[rev-vdW-DF2//r2SCAN+rVV10] bare bixbyite In2O3(111), reaction InCl3(py)* + pyridine(g) → InCl3(py)2* (py = pyridine) at a top In atom (originally bonded to 5 O), 1.78 nm² cell (remark: not checked against measurements; a state may be metastable): reaction energy of the ligand's uptake = -1.15 eV
[ωB97M-V//r2SCAN+rVV10] bare bixbyite-type Sc2O3(111), reaction Sc(OCH3)2* + CH3OH(g) → Sc(OCH3)3* + H* (on O) at a top Sc atom (originally bonded to 5 O), simulation cell with a 1.67 nm² cross-section parallel to the surface (remark: not checked against measurements; a state may be metastable): reaction energy of the ligand's uptake = -1.30 eV
[r2SCAN+rVV10] HfF4(100) with an extra HfF4 formula unit, reaction HfI2* + F* + SiI4(g) → HfI3* + SiFI3(g) at the added Hf atom (originally bonded to 6 F), simulation cell with a 1.52 nm² cross-section parallel to the surface (remark: not checked against measurements): reaction energy of the ligand's uptake = -0.10 eV
[RPBE//r2SCAN+rVV10] MnCl2(10-14), reaction Mn(CH3COO)* + Cl* + CH3COOH(g) → Mn(CH3COO)2* + HCl(g) at a top Mn atom (originally bonded to 5 Cl), 1.58 nm² cell (remark: not checked against measurements): reaction energy of the ligand's uptake = 0.75 eV